[DD-RSH-CAM] BN (F-43m), As on N's site: distance between As and its nearest neighbor B in the +2 charge state = 1.83 Å, off-center displacement of As (charge state +2) = 0.10 Å, distance between As and its nearest neighbor B in the +1 charge state = 1.82 Å, off-center displacement of As (charge state +1) = 0.04 Å